Calculated properties

According to LAK on r²SCAN geometries, a Zn atom (bonded to 5 O at 1.94 to 2.16 Å) in amorphous gallium-zinc oxide (1:1 Ga:Zn) (defect-free, quenched sample 8) (remark: such values missed their lab check; a learned potential made the glass) has a C_Q (e²qQ/h) of ⁶⁷Zn of 19.9 MHz.
According to DFT (PBEsol), polar orthorhombic (Pca21) Hf0.5Zr0.5O2 with Ti on 12.5% of the cation sites ((111) film at +2% biaxial strain, one quasi-random Hf14Zr14Ti4O64 cell, single domain, axis 1 the long one and 3 along the polarization as counted from fluorite) (remark: not checked against measurements) has an elastic modulus C11 of 135 GPa, an elastic modulus C22 of 307 GPa, an elastic modulus C33 of 323 GPa, an elastic modulus C23 of 75 GPa, an elastic modulus C13 of 5 GPa and an elastic modulus C12 of 19 GPa.
At the HSE06 ΔSCF on r²SCAN+rVV10 geometries level, a C atom (bonded to 3 H and N; C-N 1.45 Å; one of 7 alike) of intact adsorbed Zr(NMe2)4 on amorphous Si3N4 with 4.3 NH2 and 4.3 NH per nm² (coverage 0.86 per nm²) (remark: not checked against measurements; one small patch, and a learned potential made the glass; the surface is metastable, as it has a lower form; partly dissociated, with a bond stretched by over 18%; a bond of the surface opens) shows a ΔEB C 1s relative to Zr(NMe2)4 in the gas phase, C with 3 H and N neighbours, averaged over 8 atoms of -0.76 eV.
According to B3LYP-D4/C-PCM, the aqueous cleavage of the Ti-N bond of Ti(OOH)(OH)2-NHTi(OH)3 (a cluster model of titanium nitride in peroxide) by HF2⁻ (3 further explicit waters, etchant at 1 mol/L, a path on which the metal first binds the new group) (remark: this method missed its lab check; a structure keeps a stray imaginary mode; rough, as its top isn't a saddle; the metal has fewer neighbors than in many solids, so may react far more easily than its film; the metal may hold too few waters; ωB97M-V's barriers on metals are below measured ones; forms with a further bridge, which can be much lower, were left out) has a free-energy increase ΔG at 25 °C between the two states identified by ωB97M-V as setting the barrier of 8.7 kJ mol⁻¹.
According to ωB97M-V/SMD//B3LYP-D4, the oxidation of the Al–As bond in the AlAs cluster model Al(OH)2(H2O)-AsH2 by Br2 in aqueous solution (3 further explicit waters, etchant at 1 mol/L, multistep oxidation) (remark: this method missed its lab check; rough, as its top isn't a saddle; the metal has fewer neighbors than in many solids, so may react far more easily than its film; the metal may hold too few waters; ωB97M-V's barriers on metals are below measured ones) has a gas-phase electronic component of the free-energy barrier at 25 °C of -145.4 kJ mol⁻¹, a continuum solvation contribution to the Gibbs energy of activation at 25 °C of 79.8 kJ mol⁻¹, a ZPE correction to the activation free energy at 25 °C of 10.7 kJ mol⁻¹, a thermal enthalpy contribution to the Gibbs free energy of activation at 25 °C of -3.0 kJ mol⁻¹ and an entropic contribution (−TΔS‡) to the Gibbs free energy of activation at 25 °C of 62.6 kJ mol⁻¹.
According to transition-state theory on RPBE-D3(0) on r²SCAN+rVV10 geometries, one Br atom on free-standing monolayer 1H-WS2 with a double S vacancy spanning both faces at minimum separation (remark: not checked against measurements; bonds of the sheet break open; new bonds form within the sheet; an electronic state is unsure; the atom probably desorbs more easily than it passes; rough, by a factor of ten or more; no tunnelling) has a log10 of the rate constant in s⁻¹ for crossing the barrier through the sheet from the landing site at 25 °C of -70.0 and a log10 of the rate constant in s⁻¹ for crossing the barrier through the sheet from the landing site at 400 °C of -24.1.
According to TASK, titanium in place of silicon close to where SiO2 meets the polar surfaces of the 4H polytype of SiC (1.3 Å into the 4H-SiC from interface 2, the C face, (000-1), of 4H-SiC against SiO2, at a site bonded to 4 C) (remark: one site in one model; includes a wider rearrangement of the stack; not converged with the cell's size; its depth differs with its charge) has a defect effective U parameter centered on charge state -2 of 2.30 eV.
At the r²SCAN+rVV10 level, polar orthorhombic (Pca21) ZrO2 with Nd on 6.25% of the cation sites and compensating vacancies on 1.56% of the O sites (clamped to the polar phase's (111) plane at +2% biaxial strain, in its own lowest orientation, one quasi-random Zr30Nd2O63 cell) shows a Bader charge of Nd (average) of 2.21 e, a Bader charge of Zr (average) of 2.69 e and a Bader charge of O (average) of -1.35 e.